Relaxed structures from a DFT study of these cases:
- interstitial O in HfSi2 (Cmcm)
- off-center O on Si's site in HfSi2 (Cmcm)
- interstitial O next to a vacancy of Hf in HfSi2 (Cmcm)
- interstitial O next to a vacancy of Si in HfSi2 (Cmcm)

They can include metastable forms and reference structures, such as a clean host or a free molecule. Learned potentials proposed many of the starting structures, and made any amorphous part.

A periodic cell (Hf71OSi144), relaxed in r2SCAN:
216
Lattice="-10.9708 0 10.9216 -10.9708 0 -10.9216 0 -14.5954 10.9216" pbc="T T T"
Hf -10.979 -1.537 -8.196
Si -10.974 -3.652 -6.374
Si -12.802 -0.774 -6.377
Si -9.142 -0.777 -6.377
Si -12.8 -3.647 -4.55
Si -9.139 -3.643 -4.551
Hf -14.628 -1.545 -4.554
Hf -10.977 -1.546 -4.552
Si -10.977 -6.531 -4.546
Hf -7.343 -1.571 -4.539
Si -5.45 -0.671 -2.757
Si -10.973 -8.086 -2.726
Hf -12.804 -5.761 -2.727
Hf -9.146 -5.76 -2.727
Si -14.628 -3.656 -2.73
Si -10.971 -3.658 -2.732
Si -7.312 -3.663 -2.729
Si -16.455 -0.772 -2.733
Si -12.801 -0.775 -2.734
Si -9.152 -0.783 -2.73
Si -10.965 -10.938 -0.908
Hf -12.8 -8.849 -0.9
Hf -9.139 -8.84 -0.907
Si -14.629 -6.53 -0.898
Si -10.972 -6.531 -0.908
Si -7.312 -6.522 -0.91
Si -16.457 -3.648 -0.907
Si -12.799 -3.649 -0.91
Si -9.136 -3.643 -0.909
Si -5.487 -3.64 -0.92
Hf -18.283 -1.545 -0.909
Hf -14.629 -1.545 -0.91
Hf -10.972 -1.548 -0.912
Hf -7.316 -1.54 -0.934
Hf -3.662 -1.535 -0.907
Hf -10.979 -13.059 0.899
Si -9.145 -10.955 0.91
Si -12.804 -10.944 0.92
Si -14.626 -8.086 0.921
Si -10.969 -8.076 0.914
Si -7.313 -8.072 0.91
Hf -16.459 -5.752 0.917
Hf -12.799 -5.756 0.913
Hf -9.139 -5.757 0.909
Hf -5.484 -5.753 0.91
Si -10.967 -3.66 0.907
Si -18.287 -3.65 0.917
Si -14.629 -3.649 0.918
Si -7.309 -3.648 0.902
Si -3.657 -3.642 0.893
Si -20.109 -0.774 0.918
Si -16.459 -0.78 0.908
Si -12.796 -0.8 0.899
Si -9.132 -0.776 0.905
Si -5.498 -0.699 0.865
Si -1.818 -0.699 0.861
Si -12.794 -13.822 2.727
Si -9.133 -13.807 2.736
Si -14.629 -10.93 2.727
Si -10.974 -10.945 2.725
Si -7.307 -10.948 2.74
Hf -16.463 -8.832 2.744
Hf -12.794 -8.836 2.74
Hf -9.138 -8.846 2.733
Hf -5.485 -8.838 2.722
Si -18.291 -6.516 2.736
Si -14.628 -6.522 2.731
Si -10.967 -6.522 2.73
Si -7.31 -6.526 2.731
Si -3.658 -6.529 2.734
Si -9.132 -3.651 2.727
Si -20.115 -3.638 2.734
Si -16.459 -3.64 2.74
Si -12.8 -3.645 2.731
Si -5.479 -3.64 2.723
Si -1.833 -3.638 2.725
Hf -10.958 -1.56 2.715
Hf -18.276 -1.539 2.74
Hf -7.304 -1.543 2.723
Hf -3.657 -1.527 2.706
Hf -14.637 -1.534 2.751
Hf -14.628 -13.047 4.543
Si -5.48 -10.934 4.513
Hf -12.797 -5.754 4.549
Hf -9.138 -5.758 4.55
Si -10.962 -3.661 4.547
Si -7.309 -3.655 4.546
Si -3.658 -3.648 4.542
Si -12.758 -0.811 4.54
Si -9.135 -0.778 4.541
Si -5.482 -0.775 4.545
Hf -10.962 -13.053 4.556
Hf -7.274 -13.05 4.587
Si -9.133 -10.953 4.557
Si -16.46 -10.948 4.555
Si -12.796 -10.949 4.555
Si -18.29 -8.067 4.555
Si -14.628 -8.067 4.555
Si -10.969 -8.069 4.552
Si -7.312 -8.079 4.553
Si -3.662 -8.081 4.56
Hf -20.119 -5.754 4.553
Hf -16.458 -5.758 4.551
Hf -5.483 -5.756 4.552
Hf -1.834 -5.755 4.554
Si -18.281 -3.652 4.551
Si -14.631 -3.651 4.562
Si -16.459 -0.666 4.638
Si -16.455 -13.821 6.366
Si -12.799 -13.822 6.366
Si -9.125 -13.834 6.372
Si -18.283 -10.941 6.371
Si -14.629 -10.94 6.369
Si -10.974 -10.938 6.371
Si -7.337 -10.937 6.381
Hf -5.492 -8.867 6.389
Hf -1.838 -8.878 6.389
Hf -20.108 -8.84 6.373
Hf -16.457 -8.838 6.372
Hf -12.8 -8.838 6.372
Hf -9.153 -8.833 6.373
Si -18.287 -6.516 6.373
Si -14.627 -6.517 6.371
Si -10.97 -6.519 6.371
Si -7.313 -6.528 6.375
Si -3.66 -6.533 6.379
Si -9.137 -3.65 6.368
Si -16.46 -3.646 6.377
Si -12.791 -3.647 6.375
Si -5.483 -3.648 6.371
Hf -14.62 -1.55 6.357
Hf -10.945 -1.563 6.379
Hf -7.308 -1.549 6.371
Si -5.302 -13.629 6.506
Si -3.709 -10.87 6.545
O -3.943 -12.548 6.593
Hf -18.291 -13.054 8.191
Hf -14.627 -13.052 8.189
Hf -10.963 -13.05 8.187
Hf -7.321 -13.041 8.199
Si -20.124 -10.954 8.19
Si -16.458 -10.951 8.19
Si -1.823 -10.981 8.243
Si -12.799 -10.949 8.189
Si -9.144 -10.941 8.194
Si -18.286 -8.068 8.191
Si -14.628 -8.067 8.191
Si -10.975 -8.063 8.193
Si -7.324 -8.075 8.203
Si -3.666 -8.086 8.208
Hf -16.455 -5.761 8.192
Hf -12.8 -5.756 8.193
Hf -9.143 -5.757 8.194
Hf -5.486 -5.759 8.196
Si -14.629 -3.651 8.19
Si -10.966 -3.661 8.195
Si -7.312 -3.657 8.193
Si -9.136 -0.782 8.191
Si -12.819 -0.734 8.211
Si -5.569 -10.912 8.301
Si -5.361 -13.695 9.927
Si -1.964 -13.693 9.915
Si -3.673 -11.017 9.926
Si -20.125 -13.829 10.01
Si -16.457 -13.819 10.008
Si -12.794 -13.827 10.006
Si -9.133 -13.831 10.008
Si -18.285 -10.942 10.011
Si -14.627 -10.94 10.005
Si -10.974 -10.937 10.01
Si -7.347 -10.919 10.036
Hf -16.456 -8.84 10.008
Hf -12.8 -8.838 10.01
Hf -9.157 -8.828 10.022
Hf -5.503 -8.821 10.044
Si -14.627 -6.518 10.013
Si -10.975 -6.516 10.016
Si -7.321 -6.518 10.02
Si -12.799 -3.64 10.007
Si -9.145 -3.642 10.016
Hf -10.959 -1.55 10.004
Hf -18.283 -13.052 11.828
Hf -14.623 -13.052 11.819
Hf -10.961 -13.053 11.818
Hf -7.306 -13.053 11.819
Hf -3.66 -13.034 11.838
Si -16.456 -10.95 11.82
Si -12.796 -10.951 11.822
Si -9.151 -10.948 11.844
Si -5.488 -10.937 11.849
Si -14.626 -8.07 11.831
Si -10.979 -8.067 11.838
Si -7.327 -8.066 11.845
Hf -12.802 -5.752 11.835
Hf -9.148 -5.75 11.839
Si -10.975 -3.647 11.831
Si -12.765 -13.854 13.627
Si -16.459 -13.832 13.643
Si -9.135 -13.812 13.645
Si -14.621 -10.941 13.637
Si -7.312 -10.94 13.649
Si -5.49 -13.822 13.65
Si -10.982 -10.95 13.662
Hf -12.804 -8.847 13.657
Hf -9.152 -8.843 13.661
Si -10.979 -6.524 13.659
Hf -14.586 -13.104 15.358
Hf -10.973 -13.069 15.475
Hf -7.315 -13.053 15.474
Si -12.819 -10.964 15.479
Si -9.149 -10.954 15.479
Si -10.979 -8.08 15.481
Si -12.816 -13.918 17.292
Si -9.145 -13.833 17.29
Si -10.956 -10.949 17.295
Hf -10.981 -13.06 19.103

A periodic cell (Hf71OSi144), relaxed in r2SCAN:
216
Lattice="-10.9708 0 10.9216 -10.9708 0 -10.9216 0 -14.5954 10.9216" pbc="T T T"
Hf -10.981 -1.54 -8.203
Si -10.974 -3.657 -6.379
Si -12.804 -0.78 -6.377
Si -9.15 -0.785 -6.384
Si -10.97 -6.529 -4.553
Si -12.801 -3.651 -4.551
Si -9.147 -3.655 -4.559
Hf -10.979 -1.555 -4.559
Hf -14.63 -1.548 -4.553
Hf -7.341 -1.577 -4.547
Si -10.958 -8.079 -2.731
Hf -12.796 -5.759 -2.729
Hf -9.142 -5.76 -2.73
Si -14.624 -3.657 -2.729
Si -10.97 -3.657 -2.729
Si -7.322 -3.669 -2.729
Si -16.456 -0.773 -2.73
Si -12.802 -0.772 -2.731
Si -9.163 -0.78 -2.735
Si -5.491 -0.779 -2.708
Si -10.957 -10.933 -0.913
Hf -12.769 -8.822 -0.895
Hf -9.131 -8.835 -0.905
Si -14.618 -6.527 -0.903
Si -10.965 -6.526 -0.905
Si -7.313 -6.518 -0.908
Si -16.456 -3.648 -0.909
Si -12.797 -3.649 -0.909
Si -9.137 -3.646 -0.904
Si -5.489 -3.648 -0.914
Hf -7.335 -1.567 -0.915
Hf -18.286 -1.547 -0.912
Hf -14.629 -1.547 -0.906
Hf -10.977 -1.549 -0.906
Hf -3.656 -1.536 -0.909
Hf -10.982 -13.053 0.9
Si -12.777 -10.926 0.942
Si -9.15 -10.949 0.905
Si -14.609 -8.08 0.923
Si -10.956 -8.066 0.924
Si -7.311 -8.066 0.913
Hf -16.452 -5.756 0.912
Hf -9.14 -5.755 0.917
Hf -5.484 -5.755 0.913
Hf -12.792 -5.75 0.917
Si -18.286 -3.658 0.907
Si -14.625 -3.652 0.918
Si -10.966 -3.652 0.917
Si -7.309 -3.65 0.91
Si -3.658 -3.643 0.894
Si -20.12 -0.77 0.906
Si -16.456 -0.783 0.91
Si -12.799 -0.772 0.914
Si -9.143 -0.779 0.918
Si -5.493 -0.706 0.857
Si -1.822 -0.697 0.862
Si -12.799 -13.828 2.729
Si -9.147 -13.809 2.727
Si -14.625 -10.926 2.738
Si -10.956 -10.94 2.741
Si -7.305 -10.946 2.739
Hf -16.456 -8.83 2.743
Hf -12.785 -8.83 2.749
Hf -9.133 -8.845 2.741
Hf -5.484 -8.835 2.722
Si -18.286 -6.521 2.727
Si -14.622 -6.516 2.733
Si -10.963 -6.517 2.739
Si -7.31 -6.521 2.737
Si -3.655 -6.523 2.732
Si -20.121 -3.649 2.725
Si -16.455 -3.645 2.73
Si -12.797 -3.64 2.74
Si -9.14 -3.642 2.733
Si -5.483 -3.643 2.729
Si -1.836 -3.641 2.72
Hf -18.295 -1.553 2.721
Hf -14.622 -1.539 2.743
Hf -10.974 -1.536 2.738
Hf -7.305 -1.542 2.728
Hf -3.662 -1.533 2.709
Hf -10.975 -13.052 4.55
Hf -14.633 -13.049 4.542
Si -5.489 -10.952 4.536
Si -18.286 -8.069 4.549
Si -3.647 -8.086 4.548
Hf -20.117 -5.761 4.545
Hf -16.457 -5.756 4.546
Hf -1.828 -5.754 4.547
Si -18.291 -3.66 4.548
Si -3.657 -3.651 4.542
Si -16.48 -0.795 4.547
Si -9.141 -0.771 4.547
Hf -7.302 -13.068 4.566
Si -9.13 -10.959 4.562
Si -16.46 -10.944 4.554
Si -12.798 -10.947 4.556
Si -14.625 -8.065 4.556
Si -10.96 -8.068 4.559
Si -7.303 -8.078 4.555
Hf -12.793 -5.755 4.554
Hf -9.137 -5.753 4.557
Hf -5.48 -5.756 4.553
Si -14.623 -3.652 4.565
Si -7.31 -3.653 4.551
Si -10.971 -3.647 4.558
Si -5.483 -0.778 4.551
Si -12.792 -0.702 4.594
Si -5.415 -13.902 6.392
Si -16.457 -13.823 6.368
Si -12.808 -13.825 6.365
Si -9.161 -13.838 6.36
Si -3.597 -10.962 6.355
Si -18.283 -10.941 6.369
Si -14.63 -10.939 6.371
Si -10.976 -10.942 6.373
Si -7.305 -10.949 6.393
Hf -5.459 -8.87 6.369
Hf -20.106 -8.837 6.366
Hf -16.457 -8.837 6.373
Hf -12.799 -8.838 6.374
Hf -9.136 -8.846 6.377
Hf -1.816 -8.844 6.37
Si -18.286 -6.519 6.368
Si -14.627 -6.515 6.371
Si -10.967 -6.518 6.375
Si -7.303 -6.534 6.377
Si -3.651 -6.536 6.371
Si -16.462 -3.651 6.372
Si -12.798 -3.642 6.375
Si -9.147 -3.64 6.373
Si -5.484 -3.648 6.372
Hf -14.628 -1.554 6.362
Hf -10.967 -1.539 6.386
Hf -7.314 -1.547 6.373
Hf -14.631 -13.052 8.19
Hf -10.98 -13.053 8.189
Hf -7.385 -13.082 8.178
Hf -18.292 -13.05 8.19
Si -9.152 -10.951 8.189
Si -1.923 -11.018 8.203
Si -20.127 -10.946 8.19
Si -16.46 -10.949 8.191
Si -12.807 -10.948 8.191
Si -5.381 -10.823 8.239
Si -18.283 -8.064 8.191
Si -14.628 -8.066 8.191
Si -10.97 -8.071 8.191
Si -7.297 -8.09 8.197
Si -3.636 -8.08 8.199
Hf -16.456 -5.759 8.191
Hf -12.8 -5.756 8.191
Hf -9.138 -5.76 8.192
Hf -5.477 -5.758 8.194
Si -14.63 -3.654 8.191
Si -10.97 -3.657 8.191
Si -7.312 -3.657 8.192
Si -9.141 -0.776 8.19
Si -12.833 -0.683 8.188
O -5.229 -12.488 8.436
Si -5.26 -13.62 9.809
Si -1.97 -13.682 9.927
Si -20.128 -13.822 10.007
Si -16.458 -13.824 10.013
Si -12.806 -13.822 10.013
Si -9.15 -13.836 10.007
Si -18.282 -10.941 10.011
Si -14.631 -10.942 10.012
Si -10.979 -10.941 10.01
Si -7.343 -10.92 10.008
Hf -5.46 -8.853 10.032
Hf -16.457 -8.838 10.011
Hf -12.802 -8.84 10.01
Hf -9.148 -8.836 10.013
Si -14.628 -6.517 10.011
Si -10.972 -6.519 10.01
Si -7.308 -6.528 10.012
Si -12.804 -3.637 10.006
Si -9.151 -3.64 10.009
Hf -10.969 -1.539 9.993
Si -3.551 -10.902 10.094
Hf -18.288 -13.053 11.829
Hf -14.632 -13.052 11.838
Hf -10.97 -13.053 11.828
Hf -7.273 -13.059 11.773
Hf -3.66 -13.035 11.849
Si -12.799 -10.95 11.829
Si -9.132 -10.958 11.826
Si -16.46 -10.948 11.829
Si -14.627 -8.067 11.83
Si -10.97 -8.07 11.829
Si -7.313 -8.077 11.834
Hf -12.8 -5.754 11.829
Hf -9.145 -5.756 11.827
Si -10.977 -3.648 11.821
Si -5.483 -10.94 11.853
Si -9.133 -13.805 13.643
Si -5.491 -13.841 13.639
Si -7.307 -10.947 13.639
Hf -12.795 -8.84 13.644
Hf -9.141 -8.847 13.647
Si -10.972 -6.523 13.648
Si -16.466 -13.841 13.653
Si -12.8 -13.821 13.655
Si -14.63 -10.937 13.654
Si -10.968 -10.946 13.652
Hf -14.647 -13.051 15.465
Hf -10.98 -13.058 15.481
Hf -7.311 -13.052 15.468
Si -9.151 -10.952 15.478
Si -12.797 -10.941 15.463
Si -10.968 -8.075 15.467
Si -9.154 -13.824 17.291
Si -10.963 -10.937 17.299
Si -12.94 -13.689 17.373
Hf -10.986 -13.041 19.112

A periodic cell (Hf72OSi143), relaxed in r2SCAN:
216
Lattice="-10.9708 0 10.9216 -10.9708 0 -10.9216 0 -14.5954 10.9216" pbc="T T T"
Hf -10.976 -1.543 -8.194
Si -10.973 -3.655 -6.373
Si -12.799 -0.783 -6.366
Si -9.144 -0.784 -6.37
Si -10.958 -6.499 -4.57
Si -9.137 -3.644 -4.55
Si -12.803 -3.651 -4.548
Hf -10.971 -1.55 -4.55
Hf -14.627 -1.543 -4.55
Hf -7.311 -1.542 -4.549
Si -10.956 -7.996 -2.73
Hf -12.797 -5.755 -2.73
Hf -9.13 -5.746 -2.73
Si -14.63 -3.654 -2.73
Si -10.966 -3.657 -2.73
Si -7.306 -3.647 -2.73
Si -16.459 -0.775 -2.73
Si -12.798 -0.779 -2.73
Si -9.14 -0.774 -2.73
Si -5.478 -0.746 -2.73
Si -14.619 -6.62 -0.971
Si -10.977 -10.96 -0.919
Hf -9.139 -8.833 -0.912
Si -10.958 -6.499 -0.891
Si -7.312 -6.525 -0.907
Si -12.803 -3.651 -0.913
Si -16.452 -3.643 -0.91
Si -9.137 -3.644 -0.91
Si -5.48 -3.639 -0.91
Hf -10.971 -1.55 -0.911
Hf -18.287 -1.542 -0.911
Hf -14.627 -1.543 -0.911
Hf -7.311 -1.542 -0.912
Hf -3.654 -1.532 -0.91
Hf -12.766 -8.837 -0.789
Hf -10.965 -13.065 0.934
Si -12.798 -10.973 0.899
Si -9.174 -10.951 0.885
Si -14.633 -8.082 0.931
Si -10.933 -8.055 0.941
Si -7.313 -8.072 0.911
Hf -16.45 -5.76 0.897
Hf -12.805 -5.762 0.904
Hf -5.482 -5.751 0.91
Hf -9.136 -5.742 0.919
Si -18.283 -3.657 0.909
Si -14.63 -3.657 0.905
Si -10.973 -3.655 0.912
Si -7.308 -3.651 0.911
Si -3.655 -3.646 0.908
Si -20.113 -0.777 0.909
Si -16.458 -0.781 0.905
Si -12.799 -0.783 0.905
Si -9.144 -0.784 0.909
Si -5.491 -0.779 0.915
Si -1.83 -0.738 0.896
Si -12.798 -13.825 2.744
Si -9.143 -13.83 2.733
Si -14.629 -10.949 2.745
Si -10.963 -10.948 2.744
Si -7.32 -10.948 2.724
Hf -12.792 -8.851 2.736
Hf -16.458 -8.844 2.739
Hf -9.131 -8.841 2.745
Hf -5.487 -8.844 2.722
Si -18.278 -6.52 2.726
Si -14.631 -6.523 2.733
Si -10.966 -6.503 2.741
Si -7.307 -6.52 2.734
Si -3.66 -6.523 2.728
Si -12.8 -3.65 2.726
Si -1.829 -3.65 2.735
Si -20.114 -3.642 2.727
Si -16.455 -3.647 2.727
Si -9.144 -3.642 2.733
Si -5.485 -3.647 2.734
Hf -18.285 -1.548 2.727
Hf -14.626 -1.545 2.731
Hf -10.976 -1.543 2.734
Hf -7.315 -1.548 2.734
Hf -3.655 -1.545 2.73
Hf -7.324 -13.062 4.544
Si -18.284 -8.072 4.55
Si -7.316 -8.067 4.549
Si -3.662 -8.082 4.53
Hf -20.107 -5.742 4.542
Si -18.279 -3.651 4.549
Si -16.462 -0.779 4.546
Hf -14.632 -13.057 4.561
Hf -10.967 -13.058 4.559
Si -16.461 -10.953 4.555
Si -12.798 -10.958 4.558
Si -9.141 -10.956 4.553
Si -5.478 -10.966 4.554
Si -14.627 -8.073 4.554
Si -10.966 -8.066 4.554
Hf -16.452 -5.751 4.551
Hf -12.801 -5.754 4.551
Hf -5.479 -5.76 4.564
Hf -1.835 -5.762 4.557
Hf -9.146 -5.749 4.554
Si -7.312 -3.657 4.552
Si -3.659 -3.657 4.556
Si -14.625 -3.646 4.553
Si -10.974 -3.646 4.555
Si -9.142 -0.777 4.552
Si -5.487 -0.781 4.556
Si -12.8 -0.738 4.565
Si -3.701 -10.986 6.312
Hf -1.795 -8.837 6.25
Si -16.461 -13.823 6.374
Si -12.799 -13.826 6.373
Si -9.142 -13.827 6.372
Si -5.494 -13.814 6.357
Si -18.283 -10.937 6.371
Si -14.627 -10.942 6.375
Si -10.973 -10.943 6.376
Si -7.319 -10.948 6.37
Hf -20.11 -8.833 6.373
Hf -16.454 -8.836 6.371
Hf -12.798 -8.84 6.369
Hf -9.143 -8.839 6.373
Hf -5.511 -8.845 6.352
Si -3.648 -6.62 6.432
Si -18.283 -6.525 6.368
Si -14.627 -6.523 6.373
Si -10.974 -6.52 6.373
Si -7.32 -6.519 6.368
Si -16.45 -3.639 6.371
Si -12.801 -3.636 6.37
Si -9.147 -3.638 6.373
Si -5.481 -3.643 6.371
Hf -14.624 -1.532 6.371
Hf -10.979 -1.53 6.374
Hf -7.316 -1.542 6.372
Hf -14.629 -13.054 8.191
Hf -10.971 -13.054 8.191
Hf -3.723 -13.064 8.191
Hf -18.287 -13.043 8.191
Hf -7.316 -13.049 8.191
Si -12.8 -10.952 8.191
Si -9.146 -10.952 8.191
Si -20.132 -10.946 8.191
Si -16.453 -10.949 8.191
Si -5.447 -10.948 8.191
O -2.423 -9.411 8.191
Si -3.659 -8.262 8.191
Si -18.28 -8.07 8.191
Si -14.625 -8.071 8.191
Si -10.972 -8.068 8.191
Si -7.314 -8.061 8.191
Hf -16.451 -5.75 8.191
Hf -12.8 -5.748 8.191
Hf -9.151 -5.749 8.191
Hf -5.515 -5.725 8.191
Si -7.314 -3.652 8.191
Si -14.626 -3.642 8.191
Si -10.972 -3.642 8.191
Si -9.149 -0.753 8.191
Si -12.803 -0.711 8.191
Si -20.112 -13.816 10.018
Si -16.461 -13.823 10.009
Si -12.799 -13.826 10.01
Si -9.142 -13.827 10.01
Si -5.494 -13.814 10.025
Si -1.835 -13.706 9.996
Si -18.283 -10.937 10.012
Si -14.627 -10.942 10.007
Si -10.973 -10.943 10.007
Si -7.319 -10.948 10.012
Hf -16.454 -8.836 10.011
Hf -12.798 -8.84 10.014
Hf -9.143 -8.839 10.009
Hf -5.511 -8.845 10.03
Si -14.627 -6.523 10.01
Si -10.974 -6.52 10.009
Si -7.32 -6.519 10.015
Si -12.801 -3.636 10.013
Si -9.147 -3.638 10.009
Hf -10.979 -1.53 10.009
Si -3.701 -10.986 10.07
Hf -18.287 -13.053 11.83
Hf -14.632 -13.057 11.821
Hf -10.967 -13.058 11.823
Hf -7.324 -13.062 11.838
Si -16.461 -10.953 11.827
Si -12.798 -10.958 11.825
Si -9.141 -10.956 11.83
Si -5.478 -10.966 11.828
Si -14.627 -8.073 11.829
Si -10.966 -8.066 11.829
Si -7.316 -8.067 11.833
Hf -12.801 -5.754 11.831
Hf -9.146 -5.749 11.829
Si -10.974 -3.646 11.827
Hf -3.673 -13.079 11.87
Si -16.465 -13.83 13.641
Si -12.798 -13.825 13.639
Si -9.143 -13.83 13.649
Si -14.629 -10.949 13.637
Si -10.963 -10.948 13.639
Hf -12.792 -8.851 13.646
Hf -9.131 -8.841 13.637
Si -10.966 -6.503 13.642
Si -5.494 -13.83 13.663
Si -7.32 -10.948 13.659
Hf -14.644 -13.079 15.434
Hf -10.965 -13.065 15.448
Si -10.933 -8.055 15.442
Hf -7.316 -13.053 15.474
Si -12.798 -10.973 15.483
Si -9.174 -10.951 15.498
Si -9.141 -13.816 17.286
Si -12.806 -13.706 17.308
Si -10.977 -10.96 17.301
Hf -10.92 -13.057 19.113
